At the PET-OMat-S (machine-learned potential) level, Al2Cu2Pt3 (R3m, no. 160) (remark: without LO-TO splitting) shows an ω_max(Γ) of 381 1/cm. At the r2SCAN level, Al3As4In3Sb2 (P3m1, no. 156) shows a harmonic mean of the directional hole effective masses of 0.173 m0 and a median optical transition energy of 3.997 eV. At the PBEsol level, hexagonal chromium heminitride (pressurized to 8 GPa) shows a mean density of states in a window of roughly ±0.2 eV centred on E_F of 1.009 states/eV per atom. At the LDA level, GeIn2O6Pt (R3, no. 146) shows a formation energy from the elements of -1.39 eV/atom. At the PET-MAD-S 1.6 (machine-learned potential) level, Lu2Pt (Pnma, no. 62) shows an average volume per atom of 22.6 Å³/atom. At the PBEsol level, CCdClKO3 (P-6m2, no. 187) (remark: doubtful) shows a harmonic mean of the directional hole effective masses of 5.487 m0. According to vdW-DF, H8Si (I-4m2, no. 119) (pressurized to 1 GPa) has an electron band mass of 0.99 m0. At the rev-vdW-DF2 level, Mo2SSe3 (P21/m) shows an average volume per atom of 19.9 Å³/atom. At the r2SCAN level, BaO5PbZr (C2/c, no. 15) shows a mass density of 6.397 g cm⁻³, an average nearest-neighbour interatomic distance of 2.137 angstrom, a cell parameter a of 7.319 angstrom, a lattice parameter b of 10.05 angstrom, a lattice constant c of 7.850 angstrom and a conventional unit cell angle β of 112.0 deg. At the PET-MAD-S 1.6 (machine-learned potential) level, AlAsGaP (P3m1, no. 156) (ε_biax = +1.5% in the (0001) plane) shows an average volume per atom of 22.2 Å³/atom. According to PBEsol, Ti2NbCu6Al3 (P4/mmm) (-1.5% biaxial strain in the (001) plane) has a cell parameter a of 2.798 angstrom, a lattice constant c of 20.37 angstrom, a mass density of 6.775 g cm⁻³, an average nearest-neighbour interatomic distance of 2.564 angstrom, a shortest Ti–neighbor distance in the first coordination shell of 2.668 angstrom and a first-shell Ti bond distance (max.) of 2.798 angstrom. At the PBEsol level, CaIn2Bi (P4/mmm) shows an average volume per atom of 27.0 Å³/atom. At the HSE06 level, As3GeHf2 (P-4m2, no. 115) shows a formation energy from the elements of -0.82 eV/atom. According to PET-OMat-S (machine-learned potential), IrNi3Ti4 (R-3m, no. 166) (ε_biax = +1.6% in the (0001) plane) has an E_strained − E_unstrained of 5.310 meV atom⁻¹ and a half-trace of the in-plane stress tensor (compression negative) of 3.799 GPa. At the r2SCAN+D3(BJ) level, C2H4N2Se2 (P21/c, no. 14) shows an electron band mass of 1.12 m0. At the SevenNet-0 (machine-learned potential) level, AlInSe2 (I-42d, no. 122) shows a formation energy from the elements of -0.63 eV/atom. According to SevenNet-l3i5 (machine-learned potential), As2CrCsS7 (C2, no. 5) (remark: not the ground state; without LO-TO splitting) has an ω_max(Γ) of 403 1/cm. According to LDA, LiFeO2 (lithium iron dioxide) (I41/amd, no. 141) (magnetic moments in a 90° spiral) has a magnetic moment of 0.00 μB/atom. At the SOGGA level, tetragonal lanthanum orthovanadate (uniaxial strain ∥ [100]: +2%) (remark: doubtful) shows a harmonic mean of the directional hole effective masses of 1.451 m0. According to TM, TiMn2Mg (P4/mmm) (remark: doubtful: it includes the strain energy of another functional's geometry) has a formation energy from the elements of 0.13 eV/atom. At the rVV10 level, C5H7N3O3 (P21/c, no. 14) (pressurized to 6 GPa) (remark: without LO-TO splitting) shows an ω_max(Γ) of 3184 1/cm. At the r2SCAN level, Al2BaCa2Ga2 (R-3m, no. 166) shows a mean density of states in a window of roughly ±0.2 eV centred on E_F of 0.467 states/eV per atom. At the r2SCAN level, AlFO4Sr3 (I4/mcm, no. 140) shows an electron band mass of 0.42 m0. At the optB88-vdW level, MgO (magnesium monoxide) (Pm-3m, no. 221) (pressurized to 4 GPa) shows a harmonic mean of the directional hole effective masses of 1.330 m0.